(3-aminopropyl)triethoxysilane adsorbed on W(110), with half a layer of O in threefold hollows (2×1), adsorbed without dissociation, 0.59/nm² / vdW-DF2 (remark: not checked against measurements) / adsorption energy (negative if bound) -1.70 eV